DFT results

At the DFT (LDA) level, MgCdZn3Se5 (R3m) shows a direction-averaged hole mass m_h (harmonic mean) of 0.288 m0.